Calculated properties

With r²SCAN, we obtain for ScGa3S6 (#163) a mass density of 2.55 g/cm³, an energy relative to the most stable decomposition products of 40 meV atom⁻¹ and a cohesive energy (E_coh) of 4.15 eV per atom.
With r²SCAN+rVV10, we obtain for TlAgBi2Se4 (R-3m) a mass density of 8.08 g/cm³, an energy relative to the most stable decomposition products of 1 meV atom⁻¹ and a cohesive energy (E_coh) of 3.09 eV per atom.
Calculations on K6MgCl8 (#139) with r²SCAN yield a mass density of 1.98 g/cm³, an energy relative to the most stable decomposition products of 32 meV atom⁻¹ and a cohesive energy (E_coh) of 3.34 eV per atom.
Calculations on BeSi7B55As7 (#1) with r²SCAN+rVV10 yield a mass density of 3.21 g/cm³, an energy relative to the most stable decomposition products of 34 meV atom⁻¹ and a cohesive energy (E_coh) of 5.93 eV per atom.
With r²SCAN, we obtain for ErCoGa (#62) a mass density of 9.36 g/cm³, an energy relative to the most stable decomposition products of 13 meV atom⁻¹ and a density of states at the Fermi energy of 0.61 per eV per atom.
Calculations on TiV2O7 (#61) with r²SCAN+U yield a mass density of 2.72 g/cm³ and an energy relative to the most stable decomposition products of -16 meV atom⁻¹.
With r²SCAN+U, we obtain for NiGeO2 (#1) a mass density of 5.40 g/cm³.
With r²SCAN, we obtain for Fe3Pd2 (#123) a mass density of 9.50 g/cm³, an energy relative to the most stable decomposition products of 2 meV atom⁻¹, a cohesive energy (E_coh) of 4.54 eV per atom and a density of states at the Fermi energy of 0.62 per eV per atom.
With r²SCAN, we obtain for Sc2Mg4N (P-3m1) a mass density of 2.40 g/cm³, an energy relative to the most stable decomposition products of 19 meV atom⁻¹, a cohesive energy (E_coh) of 3.44 eV per atom and a density of states at the Fermi energy of 0.58 per eV per atom.
Calculations on CdZnGe2As4 (I-4) with r²SCAN+rVV10 yield a mass density of 5.48 g/cm³, an energy relative to the most stable decomposition products of 10 meV atom⁻¹ and a cohesive energy (E_coh) of 3.09 eV per atom.
With r²SCAN, we obtain for CsK3O (#62) a mass density of 1.73 g/cm³, an energy relative to the most stable decomposition products of 36 meV atom⁻¹, a cohesive energy (E_coh) of 1.88 eV per atom and a density of states at the Fermi energy of 0.35 per eV per atom.
Calculations on TcGa2Sn (#64) with r²SCAN+rVV10 yield a mass density of 7.44 g/cm³, an energy relative to the most stable decomposition products of 258 meV atom⁻¹, a cohesive energy (E_coh) of 4.00 eV per atom and a density of states at the Fermi energy of 0.33 per eV per atom.
Calculations on YTc4Si2 (#65) with GGA-PBEsol yield a mass density of 7.97 g/cm³, an energy relative to the most stable decomposition products of 45 meV atom⁻¹ and a density of states at the Fermi energy of 0.86 per eV per atom.
With r²SCAN, we obtain for Re3CoOs (#38) a mass density of 19.54 g/cm³, an energy relative to the most stable decomposition products of 52 meV atom⁻¹, a cohesive energy (E_coh) of 7.10 eV per atom and a density of states at the Fermi energy of 0.63 per eV per atom.
With r²SCAN, we obtain for SrO3 (Aea2) a mass density of 3.95 g/cm³, an energy relative to the most stable decomposition products of 71 meV atom⁻¹ and a cohesive energy (E_coh) of 4.09 eV per atom.
With r²SCAN+rVV10, we obtain for SrIr2Ge2 (#139) a mass density of 10.93 g/cm³, an energy relative to the most stable decomposition products of -101 meV atom⁻¹, a cohesive energy (E_coh) of 5.77 eV per atom and a density of states at the Fermi energy of 0.24 per eV per atom.